DFT results

transition-state theory on optB88-vdW//r2SCAN+rVV10 run on non-crystalline Ta2O5 with 4.7 OH nm⁻², on which O-H* + MoO2Cl2 → O-MoO2Cl* + HCl has taken place, H2 adsorbed, surface cell area 1.27 nm², p = 10 Pa (remark: not checked against measurements; one patch of a glass that a learned potential made; the precursor's own reaction is doubtful; the reference surface relaxed to a lower form; the slab has a lower form) finished: log10 of the fractional coverage of physisorbed or chemisorbed intact molecules in equilibrium with the gas at 250 °C, not counting reactions = -7.8
transition-state theory on rev-vdW-DF2//r2SCAN+rVV10 run on β-phase Si3N4(0001) covered by 6.0 OH and 6.0 NH per nm², acetic acid adsorbed, surface cell area 1.50 nm², p = 10 Pa (remark: not checked against measurements; the slab has a lower form) finished: log10 of the fractional coverage of physisorbed or chemisorbed intact molecules in equilibrium with the gas at 250 °C, not counting reactions = -6.2
transition-state theory on r2SCAN+rVV10 run on bare Cu(111), bis(ethylcyclopentadienyl)ruthenium adsorbed on a full inhibitor layer of ethanethiol (bound by EtSH → C2H5S* + ½ H2; 6.1 per nm²), less one molecule per cell,, 1.48 nm² cell, gas at 10 Pa (remark: not checked against measurements; with estimated vibrations) finished: log10 of the fractional coverage of physisorbed or chemisorbed intact molecules in equilibrium with the gas at 250 °C, not counting reactions = -7.6
transition-state theory on ωB97M-V//r2SCAN+rVV10 run on amorphous SiO2 with 4.1 OH per nm², Mo(CO)6 adsorbed on a full inhibitor layer of benzotriazole (bound by benzotriazole + OH* → C6H4N3* + H2O; 2.1 per nm²), 1.45 nm² cell, gas at 10 Pa (remark: not checked against measurements; one patch of a glass that a learned potential made; the slab has a lower form; with estimated vibrations) finished: log10 of the fractional coverage of physisorbed or chemisorbed intact molecules in equilibrium with the gas at 250 °C, not counting reactions = -5.8
transition-state theory on r2SCAN+rVV10 run on bare TiN(100), HfCl4 adsorbed on a full inhibitor layer of 3-hexyne (bound by hexyne → C6H9* + ½ H2; 2.8 per nm²), less one molecule per cell,, 1.78 nm² cell, gas at 10 Pa (remark: not checked against measurements; its electronic state is in doubt; with estimated vibrations) finished: log10 of the fractional coverage of physisorbed or chemisorbed intact molecules in equilibrium with the gas at 250 °C, not counting reactions = 0.0
transition-state theory on optB88-vdW//r2SCAN+rVV10 run on bare Ru(0001) surface, tricarbonyl(2,3-dimethylbutadiene)ruthenium adsorbed on a full inhibitor layer of ethanol (bound by EtOH → C2H5O* + ½ H2; 5.7 per nm²), surface cell area 1.57 nm², p = 10 Pa (remark: not checked against measurements; with estimated vibrations) finished: log10 of the fractional coverage of physisorbed or chemisorbed intact molecules in equilibrium with the gas at 250 °C, not counting reactions = -9.6
transition-state theory on r2SCAN+rVV10 run on bare W(110), TaCl5 adsorbed on a full inhibitor layer of butanethiol (bound by BuSH → C4H9* + S* + ½ H2; 2.7 per nm²), 1.48 nm² cell, gas at 10 Pa (remark: not checked against measurements; it binds more strongly between the inhibitors; rates may be too high at low temperature; with estimated vibrations) finished: log10 of the fractional coverage of physisorbed or chemisorbed intact molecules in equilibrium with the gas at 400 °C, not counting reactions = -7.4
transition-state theory on r2SCAN+rVV10 run on a-HfO2 (6.7 OH/nm²), tetrakis(dimethylamido)hafnium adsorbed on a full inhibitor layer of (diethylamino)trimethylsilane (bound by SiMe3(NEt2) + H* → SiC3H9* + C4H11N; 2.5 per nm²), surface cell area 1.19 nm², p = 10 Pa (remark: not checked against measurements; one patch of a glass that a learned potential made; with estimated vibrations) finished: log10 of the fractional coverage of physisorbed or chemisorbed intact molecules in equilibrium with the gas at 250 °C, not counting reactions = -7.6